Calculated properties

When tetragonal SrAuSi3 (No. 107) (ε_biaxial = +0.75%, strain plane (001) in the ordered-cell basis) is calculated with GGA-PBEsol, the D(E) averaged from about 0.4 eV below to about 0.4 eV above E_F is 0.275 states/eV per atom.
When the (100) surface of Sc2S2Se (I-4m2) (5.7 Å film) is calculated with LDA, the surface energy is 0.6 J m-2.